When CuCN2 [P63/mmc, hexagonal] is calculated with TASK, the density of states within about 0.2 eV of the Fermi level is 0.704 states/eV per atom.
When TiRhCu2Ni2 [Imm2, orthorhombic] is calculated with optB88-vdW, the density of states within about 0.2 eV of the Fermi level is 0.807 states/eV per atom.